DFT results

[HSE06] SrCaLa4C2Sn2 (I4/mmm) (remark: doubtful: the cell and its end members may not have kept one structure): E_mix (ref. CaLa2CSn and SrLa2CSn, both P4/mmm) = 2.582 meV atom⁻¹
[HISS] orthorhombic Ti3Sn: calculated VBM–CBM gap = 0.0 eV
[PET-OMat-S (machine-learned potential)] stannite-type copper zinc tin sulfide, uniaxially strained by +3% along [100], zero transverse strain: energy difference ΔE with respect to the unstrained lattice = 5.138 meV atom⁻¹, stress along the uniaxial loading direction (positive for tension) = 2.649 GPa
[PET-MAD-S 1.6 (machine-learned potential)] HfAuAl (P-6m2): θD from elastic constants = 291.5 K
[r2SCAN+D3(BJ)-ATM] Li6NO5I (F-43m): lowest optical-branch frequency at the BZ center (negative for an imaginary mode) = 140.3 cm⁻¹, one-third of the trace of the high-frequency dielectric tensor = 3.037, static refractive index n(0) averaged over directions = 1.743, birefringence n∥ − n⊥ relative to the optic axis = 0.000
[r2SCAN] LiZrIrGe (F-43m): me* = 0.48 m0
[HSE06] Zr4TaAl (Amm2) (remark: doubtful: the cell and its end members may not have kept one structure): E_mix (ref. Ta5Al and Zr5Al, both Cmmm) = 54.57 meV atom⁻¹
[PBEsol] V3Ta2WC6 (P4mm): enthalpy of formation = -0.4 eV atom⁻¹
[r2SCAN] MgZn4SSe4 (R3m): mean atomic volume = 23 Å3/atom
[PET-OMat-S (machine-learned potential)] MnGa4 (Im-3m), (001)-plane biaxial strain: +1%: mean atomic volume = 18 Å3/atom
[r2SCAN] Li2PdSb (F-43m): electrical resistivity at 300 K = 14 μΩ·cm
[PBEsol] In2SSe2 (Imm2) (remark: doubtful): harmonic average of the effective mass of holes over crystal directions = 1.100 m0